DFT results

Cs2Cu2ZrTe4 in P2, C222 order with 50% unlike pairs / HSE06 (remark: doubtful: it includes the strain energy of another functional's geometry) / total energy with respect to the C222 configuration with 100% unlike-atom pairs: 54.16 meV per atom
K2Au2ZrTe4 in P2, C222 order with 50% unlike pairs / HSE06 (remark: doubtful: it includes the strain energy of another functional's geometry) / total energy with respect to the C222 configuration with 100% unlike-atom pairs: 124.4 meV per atom
Cs2Ag2ZrSe4 in P1 / HSE06 / total energy with respect to the C222 configuration with 100% unlike-atom pairs: 121.2 meV per atom
Cs2Cu2HfSe4 in P2, C222 order with 50% unlike pairs / SCAN+rVV10 (remark: doubtful: it includes the strain energy of another functional's geometry) / total energy with respect to the C222 configuration with 100% unlike-atom pairs: 42.33 meV per atom